Simulation summary

| compound | symmetry | system | theory | remark | E_form [eV] |
|---|---|---|---|---|---|
| Pt3TeS4Se | - | neutral vacancy on the sulfur sublattice (site 2 of 2) in a sheet, 36-atom cell, from the pure elements | r2SCAN | - | 1.96 |
| TaIrSi | Pnma, orthorhombic | neutral tantalum-on-iridium antisite defect, 24-atom cell, from the pure elements | MACE-MPA-0 (machine-learned potential) | - | 1.73 |
| LaYAuZn | P4mm, tetragonal | neutral gold interstitial, 32-atom cell, from the pure elements | r²SCAN+SOC | doubtful: it includes the strain energy of another functional's geometry | 0.10 |
| MgZnO2 | P-421m, tetragonal | neutral zinc-on-magnesium antisite defect (site 2 of 2), 32-atom cell, from the pure elements | r2SCAN | - | 2.37 |
| SrPuO4 | R-3m, rhombohedral | neutral vacancy on the oxygen sublattice (10-fold site), 24-atom cell, from the pure elements | N12 | doubtful: it includes the strain energy of another functional's geometry | -0.37 |
| TaNb2WS8 | Imm2, orthorhombic | neutral tungsten-on-niobium antisite defect, 24-atom cell, from the pure elements | MS-B86bl | doubtful: it includes the strain energy of another functional's geometry | 0.77 |
| Hf3N2O3 | Cmc21, orthorhombic | neutral nitrogen interstitial, 32-atom cell, from the pure elements | r2SCAN | - | 1.64 |
| Zr5S8 | R-3m | neutral S vacancy (3-fold site), 26-atom cell, Zr-rich | r2SCAN | - | 1.13 |
| AlB2P2As | P21, monoclinic | neutral vacancy on the phosphorus sublattice (next to 4 B), 48-atom cell, from the pure elements | LDA | doubtful: it includes the strain energy of another functional's geometry | 4.85 |
| Sr3Nb2O7 | I4/mmm, tetragonal | neutral niobium interstitial, 24-atom cell, from the pure elements | MACE-MPA-0 (machine-learned potential) | - | 6.81 |
| InGa4P5 | R3m | neutral P vacancy (site 5 of 5), 30-atom cell, from the pure elements | PBEsol | - | 3.11 |
| Cs2PbPdCl6 | Fm-3m | neutral Pb-on-Pd antisite, 40-atom cell, from the pure elements | SevenNet-0 (machine-learned potential) | - | -2.23 |